Computed values

crystal	case	method	result
gaseous PH(NEt2)2	name: bis(diethylamino)phosphine	ωB97X-D3(BJ)	central atom–ligand distance d(P–H) 1.418 Å; central atom–ligand distance d(P–N) 1.695 Å; minimum H-P-N angle 95 °; largest angle subtended at P by H and N 96 °; bond angle ∠(N–P–N) 113 °
the reactant complex of the gas-phase oxidative addition Rh(C2H4)(acac) + PH3 → RhH(C2H4)(acac)(PH2)	singlet; acac: acetylacetonate	ωB97X-D3(BJ)	phosphorus–hydrogen distance for the bond that the reaction cleaves 1.41 Å; Mayer bond order (MBO) of the P–H bond cleaved during the reaction 0.94; distance between the Rh and P atoms that become bonded in the reaction 2.19 Å; Rh–P Mayer BO (bond made in the reaction) 0.96; distance between the Rh and H atoms that become bonded in the reaction 3.13 Å; Rh–H Mayer BO (bond made in the reaction) 0.00
reactant-complex minimum on the gas-phase potential energy surface for the oxidative addition Ru(CO)<sub>3</sub> + PH<sub>3</sub> → RuH(PH<sub>2</sub>)(CO)<sub>3</sub>	spin-zero state	ωB97X-D3(BJ)	phosphorus–hydrogen distance for the bond that the reaction cleaves 1.41 Å; Mayer bond order (MBO) of the P–H bond cleaved during the reaction 0.94; distance between the Ru and P atoms that become bonded in the reaction 2.33 Å; Ru–P Mayer BO (bond made in the reaction) 0.71; distance between the Ru and H atoms that become bonded in the reaction 3.18 Å; Ru–H Mayer BO (bond made in the reaction) 0.00
homogeneous gas reaction in which RhCl(CO) oxidatively adds PH<sub>3</sub> to afford RhH(PH<sub>2</sub>)Cl(CO)	-	ωB97X-D3(BJ)	phosphorus–hydrogen distance across the broken bond in the product 2.64 Å; MBO(P···H) for the cleaved bond in the product 0.06; newly formed Rh–P bond distance in the product 2.25 Å; MBO(Rh–P) for the new bond in the product 1.16; newly formed Rh–H bond distance in the product 1.50 Å; MBO(Rh–H) for the new bond in the product 0.93